First-principles data

DFT-PBEsol predicts that Al2Co3GaIn (space group No. 12) ((001) in-plane biaxial strain of -4.5%) has a longest Ga bond length in the first coordination shell of 2.461 Å and a lattice strain perpendicular to the (001) planes of 3.079 %.